First-principles data

AlH adsorbed on Mo(110) / RPBE//rev-vdW-DF2 (remark: the same calculation in rev-vdW-DF2 missed its lab check; some starts fell apart, so it may be short-lived) / ΔEf vs. Al(s) and H2(g): -0.57 eV